Computed values

* Y3AuZn2 intermetallic [P-3m1]: HSE12s calculated band gap 0.0 eV
* ruthenium palladium silicide RuPdSi2 [P4/mmm]: DFT (r2SCAN) basal-plane ρλ 11.93 10⁻¹⁶ Ω m², c-axis resistivity–mean free path product 10.68 10⁻¹⁶ Ω m²
* LiHSe [Ama2]: DFT (r2SCAN) (remark: without LO-TO splitting) highest phonon wavenumber at q = 0 (without LO–TO splitting) 2379 cm-1
* Sr2GaO3H [I4mm]: DFT-PBEsol ε(0) 15